r2SCAN ΔSCF on r2SCAN+rVV10 geometries gives an S atom (in C4H9S; bonded to C, and to 2 Si of the surface) of reacted BuSH (split into C4H9S (on Si) and H (on Si)) on clean NiSi(010) surface (indexed in Pnma with b as the shortest axis) (coverage 0.89 per nm²) (remark: its lab check passed, but had no case like this; the thin slab distorts; the surface is metastable, as it has a lower form; other products may be lower) a S 2p3/2 core-level binding energy (CLBE, Fermi-level reference, aligned to one measured peak) of 162.76 eV. r2SCAN ΔSCF on r2SCAN+rVV10 geometries gives a surface S atom (bonded to Ge, and to In of the adsorbate; accepting an H bond from S; 0.1 Å below the adsorbate-free surface's top heavy atom) beside the adsorbed product of the step S-H* + InMe3 → S-InMe2* + CH4 on Ge(100)-2×1 surface saturated with H–Ge–Ge–SH dimers, all oriented the same way within a row (coverage 0.78 per nm²) (remark: its lab check passed, but had no case like this; the product may have lower forms) a BE(S 2p3/2) relative to E_vac of the surface prior to adsorption (single-line experimental calibration) of 165.93 eV. r2SCAN ΔSCF on r2SCAN+rVV10 geometries predicts that a surface S atom (bonded to H and 3 Zn; donating an H bond to Br; 0.2 Å below the adsorbate-free surface's top heavy atom) beside reacted HBr (split into Br (on Zn) and H (on S)) on bare zinc-blende ZnS(110) (coverage 0.82 per nm²) (remark: its lab check passed, but had no case like this; other products may be lower) has a BE(S 2p3/2) relative to E_vac of the surface prior to adsorption (single-line experimental calibration) of 168.09 eV, a S 2p3/2 core-level shift with respect to the substrate line of 1.01 eV, a S 2p3/2 initial-state shift vs. the substrate line of 0.73 eV and a final-state (screening) contribution to the S 2p3/2 binding energy shift from the substrate line of 0.28 eV. r2SCAN ΔSCF on r2SCAN+rVV10 geometries gives an S atom (bonded to 2 H, and to Hf of the surface) of intact adsorbed H2S on amorphous HfO2 with 6.7 F per nm² (coverage 0.84 per nm²) (remark: its lab check passed, but had no case like this; one small patch, and a learned potential made the glass; the surface is metastable, as it has a lower form) a BE(S 2p3/2) relative to E_vac of the surface prior to adsorption (single-line experimental calibration) of 170.44 eV. PBEsol ΔSCF on r2SCAN+rVV10 geometries predicts that an S atom (bonded to 2 H, and to Zn of the surface) of intact adsorbed H2S on hydroxylated wurtzite ZnO(0001) surface with 5.6 OH per nm² in bridge sites (coverage 0.92 per nm²) (remark: its lab check passed, but had no case like this; the slab has an unscreened polarization field; the slab's own field lowers the top's lines by roughly 0.2 eV against the substrate's; at best metastable, as a reacted form is lower; a bond of the surface opens) has a BE(S 2p3/2) relative to E_vac of the surface prior to adsorption (single-line experimental calibration) of 167.72 eV. r2SCAN ΔSCF on r2SCAN+rVV10 geometries predicts that an S atom (bonded to 6 F) of intact adsorbed SF6 on bare monoclinic ZrO2(-111) (coverage 0.75 per nm²) (remark: its lab check passed, but had no case like this; less sure, as electrons probably drifted into a level that the hole pulls down; functionals disagree widely) has a BE(S 2p3/2) relative to E_vac of the surface prior to adsorption (single-line experimental calibration) of 178.66 eV. PBEsol ΔSCF on r2SCAN+rVV10 geometries predicts that an S atom (in CH3O3S; bonded to 3 O and C; accepting an H bond from O) of reacted MeSO3H (split into CH3O3S (on Cu) and H (on O)) on bare Cu2O (111) substrate (coverage 0.81 per nm²) (remark: its lab check passed, but had no case like this; another termination may be more stable; the surface is metastable, as it has a lower form; includes a rearrangement of the slab; other products may be lower; less sure, as electrons probably drifted into a level that the hole pulls down) has a BE(S 2p3/2) relative to E_vac of the surface prior to adsorption (single-line experimental calibration) of 172.89 eV. HSE06 ΔSCF on r2SCAN+rVV10 geometries gives an S atom (in SH; bonded to H, and to 2 In of the surface) of reacted H2S (split into SH (on In) and H (on O)) on pristine bixbyite-type In2O3(111) (coverage 0.56 per nm²) (remark: its lab check passed, but had no case like this; other products may be lower) a BE(S 2p3/2) relative to E_vac of the surface prior to adsorption (single-line experimental calibration) of 167.35 eV.